First-principles data

compound, space group, functional, remark, result
Ti₂Ni₂Cu₃, "C2/m, no. 12", r2SCAN, -, density of states at the Fermi level 0.44 per eV per atom
Sc₅Co₂Te, "I4/mcm, no. 140", r2SCAN, -, Te 5p electron count per atom (filled states) 4.6; occupied Te 5p band center relative to the Fermi level -4.62 eV
ScCo₄Au, "F4̄3m, no. 216", r2SCAN, -, magnetisation μ0M 0.93 T; spin polarisation at the Fermi level -67 %
Ti₂MnPdSb₂, "R3m, no. 160", r2SCAN, -, average atomic basin volume of titanium from Bader analysis 12.2 Å3; average atomic basin volume of manganese from Bader analysis 15.3 Å3; average atomic basin volume of palladium from Bader analysis 21.5 Å3; average atomic basin volume of antimony from Bader analysis 27.1 Å3
CoNiZn₄, "Cmmm, no. 65", r2SCAN, "metallic, and in good metals electrons carry most of the heat", "ratio of bulk to shear moduli (K/G) 1.89; longitudinal elastic wave velocity (vl) 4.67 km/s; transverse elastic wave velocity vt 2.60 km/s; average sound speed v_avg 2.89 km/s; T_Debye 353 K; κph,min 0.92 W/m-K"
Na₄Sn₃F₁₀, "C2/c, no. 15", r2SCAN, -, c-axis hole effective mass 1.2 m0; hole effective mass along a* 38 m0; effective mass of holes in the b direction 42 m0
SrSn2S4, Pnma, r2SCAN+rVV10 shifted to the HSE06 gap, -, "theoretical onset energy in excess of the band gap Eg 0.25 eV; E_onset (direct absorption, α = 10/μm) 2.56 eV; direct contribution to the absorption coefficient at 589 nm 0.00 per μm; theoretical maximum power conversion efficiency of a 0.5 μm thick solar cell from direct absorption 14.6 %"
MgPd₂Si, "Cmcm, no. 63", r2SCAN, -, Pd 4d electron count per atom (filled states) 9.4; occupied Pd 4d band center relative to the Fermi level -3.90 eV; Si 3p electron count per atom (filled states) 3.0; occupied Si 3p band center relative to the Fermi level -4.36 eV